{"compound": "gaseous W(OH)2Cl2", "method": "ωB97X-D3(BJ)", "dipole moment [D]": 1.54}
{"compound": "gaseous Ru(NMe2)2", "system": "name: bis(dimethylamido)ruthenium", "method": "ωB97M-V without VV10//ωB97X-D3(BJ)", "dipole moment [D]": 0.83}
{"compound": "gaseous Al(OSiH2OSiH2OH)(CH3)2", "method": "ωB97X-D3(BJ)", "dipole moment [D]": 3.28}
{"compound": "gaseous HfCl3(NC4H8)", "system": "NC4H8: pyrrolidino", "method": "PBE0-D3(BJ)", "dipole moment [D]": 3.60, "HOMO level [eV]": -7.26, "calculated energy difference between the LUMO and the HOMO [eV]": 5.85, "zero-point vibrational energy (ZPVE) [kJ mol⁻¹]": 321.6, "entropy at 298 K and standard pressure [J/(mol K)]": 478, "strongest IR band position (harmonic) [1/cm]": 1021}
{"compound": "an isolated pair of neutral C and Si atoms", "system": "lowest electronic state found, positive if the Si end is positive", "method": "scalar-relativistic r2SCAN", "dipole moment function μ(R) at R = 0.07 Å [D]": 3.60, "dipole moment function μ(R) at R = 0.1 Å [D]": 4.86, "dipole moment function μ(R) at R = 0.125 Å [D]": 4.67, "dipole moment function μ(R) at R = 0.15 Å [D]": -0.22, "dipole moment function μ(R) at R = 0.2 Å [D]": -1.77, "dipole moment function μ(R) at R = 0.25 Å [D]": -1.57}
{"compound": "gaseous ReI4", "method": "PBE0-D3(BJ)", "remark": "a ground state's spin is unsure", "dipole moment [D]": 0.00, "HOMO level [eV]": -6.32, "calculated energy difference between the LUMO and the HOMO [eV]": 2.45, "zero-point vibrational energy (ZPVE) [kJ mol⁻¹]": 6.3, "entropy at 298 K and standard pressure [J/(mol K)]": 449, "strongest IR band position (harmonic) [1/cm]": 211}
{"compound": "isolated neutral Sr–In atom pair", "system": "lowest state identified, negative values mean the indium end is negative", "method": "scalar-relativistic r2SCAN", "dipole moment function μ(R) at R = 0.7 Å [D]": -4.91, "dipole moment function μ(R) at R = 0.8 Å [D]": -5.73, "dipole moment function μ(R) at R = 0.9 Å [D]": -6.07, "dipole moment function μ(R) at R = 1 Å [D]": -6.64, "dipole moment function μ(R) at R = 1.1 Å [D]": -7.23, "dipole moment function μ(R) at R = 1.2 Å [D]": -7.72}
{"compound": "an isolated pair of neutral B and Sn atoms", "system": "lowest electronic state found, positive if the Sn end is positive", "method": "scalar-relativistic r2SCAN", "dipole moment function μ(R) at R = 0.9 Å [D]": 0.44, "dipole moment function μ(R) at R = 1 Å [D]": 0.80, "dipole moment function μ(R) at R = 1.1 Å [D]": 1.01, "dipole moment function μ(R) at R = 1.2 Å [D]": 1.06, "dipole moment function μ(R) at R = 1.3 Å [D]": 1.03, "dipole moment function μ(R) at R = 1.4 Å [D]": 0.98}
{"compound": "gaseous WC4F6O4, the monomer of W2(O2CCF3)4", "system": "from the crystal with space group P-1, 1 formula unit per primitive cell, hypothetical packing copied from the Mo analogue", "method": "rev-vdW-DF2", "dipole moment [D]": 0.09}
{"compound": "gaseous [MoI4]2", "method": "PBE0-D3(BJ)", "remark": "a ground state's spin is unsure", "dipole moment [D]": 0.34, "HOMO level [eV]": -6.94, "calculated energy difference between the LUMO and the HOMO [eV]": 2.68, "zero-point vibrational energy (ZPVE) [kJ mol⁻¹]": 16.4, "entropy at 298 K and standard pressure [J/(mol K)]": 685, "strongest IR band position (harmonic) [1/cm]": 218}
{"compound": "gaseous Li(Me-amd)", "system": "name: (N,N'-dimethylacetamidinato)lithium", "method": "ωB97M-V without VV10//ωB97X-D3(BJ)", "dipole moment [D]": 2.09}
{"compound": "gaseous Rh(EtCp)(cod)", "system": "cod: 1,5-cyclooctadiene", "method": "PBE0-D3(BJ)", "electric dipole moment [D]": 0.45, "HOMO energy [eV]": -5.37, "calculated ε_LUMO − ε_HOMO [eV]": 5.14, "zero-point vibrational energy (ZPVE) [kJ mol⁻¹]": 850.2, "entropy S°(T) at T = 298 K [J/(mol K)]": 506}